Computed values

Task: estimate the PET-OMat-S (machine-learned potential) result for CsNaTlBi in R3m.
Answer: volume per atom 44 Å3/atom

As measured, unstrained Cu3Sn (phase not stated) has a band gap of 0 eV (a metal, no gap).
Q: What does WC give for Cu<sub>3</sub>Sn in P6<sub>3</sub>/mmc (+2.4% biaxial strain in the (11-20) plane)?
A: The calculated bandgap energy is 0.0 eV.

Task: estimate the r2SCAN+rVV10 result for ruthenium(III) iodide in P6<sub>3</sub>/mcm.
Answer: D(E) averaged from about 0.2 eV below to about 0.2 eV above E<sub>F</sub> 0.963 states/eV per atom

Task: estimate the r2SCAN+D3(BJ)-ATM result for C13H9BrN2O2Se in P21/c.
Answer: calculated bandgap energy 1.7 eV

Task: estimate the r²SCAN result for ordered La<sub>3</sub>In<sub>0.5</sub>Ga<sub>0.5</sub> in P-6m2 (at 1 GPa).
Answer: volume per atom 31 Å3/atom

Q: What does rSCAN give for Fe<sub>6</sub>CN<sub>2</sub> in P-31m (at 15 GPa)?
A: The magnetization M is 1.2 μB/atom.

Task: estimate the RS-DDH result for Tl<sub>3</sub>SbF<sub>6</sub> in R3.
Answer: calculated E<sub>g</sub>^dir 5.789 eV

Q: What does GGA-PBEsol give for HfTi3Co2Au2 in Cm (at 15 GPa) (remark: doubtful: it relaxed to a cell whose proportions differ from the given one's by over 8%)?
A: The volume per atom is 14 Å3/atom.

Task: estimate the optB88-vdW result for Na<sub>2</sub>ScFeO<sub>4</sub> in P2/m (remark: doubtful: it includes the strain energy of another functional's geometry).
Answer: formation energy from the elements -2.5 eV atom⁻¹

Task: estimate the r²SCAN result for Ba3Cu4Sb4 in C2/m.
Answer: shortest Sb–neighbor distance in the first coordination shell 2.576 Å and distance from Sb to its farthest first-shell neighbor 2.825 Å

Q: What does GGA-PBEsol give for monoclinic AgCNS (+3% uniaxial strain along [100])?
A: The electron band mass is 0.71 m_0.

Q: What does HSE give for cesium hexafluorobromate in R-3m (+1.5% uniaxial strain along [0001])?
A: The calculated E<sub>g</sub>^dir is 5.318 eV, the E<sub>strain</sub> is 0.015 meV atom⁻¹ and the tension-positive uniaxial stress is 0.152 GPa.

Task: estimate the r²SCAN result for Pt7In3 in C2/m (-1.6% uniaxial strain along [010]).
Answer: volume per atom 17 Å3/atom

Q: What does MS1 give for LaLu<sub>2</sub>Ni<sub>4</sub>Zn<sub>2</sub> in C2/m (remark: doubtful: it includes the strain energy of another functional's geometry)?
A: The formation energy from the elements is -0.4 eV atom⁻¹.

Q: What does GAM give for ordered Ga<sub>0.5</sub>Al<sub>0.5</sub>P<sub>0.75</sub>Sb<sub>0.25</sub> in Cm?
A: The volume per atom is 23 Å3/atom.

Task: estimate the HSE06+D3 result for tetragonal CHN in I4mm (at 1 GPa).
Answer: calculated bandgap energy 8.1 eV

Q: What does r2SCAN+rVV10 give for PdSiS<sub>2</sub>Te in C2/m?
A: The electron band mass is 0.41 m_0.

Task: estimate the PET-OMAD-S (machine-learned potential) result for Nb<sub>3</sub>Ta<sub>2</sub>Mo<sub>2</sub> in R-3m.
Answer: lowest zone-centre optic mode frequency (negative when imaginary) 102.7 1/cm

Q: What does HSE give for PbIn2Te4 in I422?
A: The calculated bandgap energy is 1.2 eV.

Task: estimate the GGA-PBEsol result for Mn<sub>3</sub>CoFe<sub>6</sub>Ni<sub>6</sub> in I4mm.
Answer: volume per atom 11 Å3/atom

Q: What does r2SCAN+D3(BJ) give for C4H2N2O4 in P21/c?
A: The lowest zone-centre optic mode frequency (negative when imaginary) is 87.83 1/cm.

Q: What does rVV10 give for MnGa<sub>4</sub> in Im-3m (+1.5% shear strain between [110] and [001]) (remark: not the ground state)?
A: The magnetization M is 0.1 μB/atom.

Task: estimate the SG4 result for AgLiAl<sub>2</sub>Te<sub>4</sub> in I-4.
Answer: electron band mass 0.17 m_0

Q: What does BEEF-vdW give for RhCo<sub>3</sub>Ag<sub>3</sub>Cu in P-4m2?
A: The D(E) averaged from about 0.2 eV below to about 0.2 eV above E<sub>F</sub> is 1.095 states/eV per atom, the spin polarization near the Fermi level is -69.63 % and the largest atomic spin magnetic moment is 1.795 μ_B.

Q: What does MACE-MPA-0 (machine-learned potential) give for PbCrF6 in Fm-3m?
A: The lowest zone-centre optic mode frequency (negative when imaginary) is 25.69 1/cm.

Q: What does r²SCAN give for perovskite potassium zinc fluoride (+1.2% biaxial strain in the (110) plane) (remark: doubtful)?
A: The hole effective mass (harmonic mean over directions) is 1.175 m_0.

Task: estimate the r²SCAN result for Th2ZrO6 in P-3m1.
Answer: volume per atom 13 Å3/atom

Q: What does r²SCAN give for MgZn<sub>2</sub>S<sub>2</sub>Se in I4mm?
A: The volumetric mass density is 4.407 g/cm³, the mean nearest-neighbour distance is 2.415 Å, the length of lattice vector a is 3.545 Å, the lattice parameter c is 17.88 Å and the ⟨d⟩ from the Zn site to its 6 NNs is 2.695 Å.

Q: What does r2SCANh give for Ca2HFBr2 in No. 115?
A: The calculated E<sub>g</sub>^dir is 5.521 eV.

Task: estimate the revTPSS result for FePd2Ni in P2/m (at 4 GPa).
Answer: D(E) averaged from about 0.2 eV below to about 0.2 eV above E<sub>F</sub> 0.901 states/eV per atom, ⟨v<sub>F</sub>⟩ 3.232 10⁵ m/s, spin polarization near the Fermi level -68.18 % and largest atomic spin magnetic moment 3.058 μ_B

Task: estimate the r2SCAN+rVV10 result for YNiZn<sub>4</sub> in F-43m.
Answer: formation energy from the elements -0.2 eV atom⁻¹

Q: What does rVV10 give for C<sub>24</sub>H<sub>16</sub>F<sub>4</sub>I<sub>2</sub>N<sub>2</sub> in P-1?
A: The calculated E<sub>g</sub>^dir is 3.071 eV.